{"formula": "monoclinic hafnium oxide", "sg": "#14", "case": "C-Zr pair (C(O)–Zr(Hf)), charge +3, spin 1/2, on the O site with 3 Hf at a mean 2.08 Å, about C1 symmetry, nucleus: Hf with 7 O at 2.07 to 2.20 Å, 2.91 Å from the atom with the most spin", "xc": "DD-PBE0 on HSE06 geometries", "remark": "the isotropic part lacks core polarization", "isotropic hyperfine coupling constant of ¹⁷⁷Hf [MHz]": 15.1, "¹⁷⁷Hf dipolar HFC A_dip (A∥ = A_iso + 2A_dip) [MHz]": 1.78}